Calculated properties

formula; functional; relative energy (starting structure = 0) [eV]
Si: the Si(001) surface with 2 B, 1 Si and 3 H added, structure 5ccaff; PBEsol; -5.38
HfO2: monoclinic HfO2 with 1 O and 1 H added, in charge state +1, structure 89bf3c; PBEsol; -0.38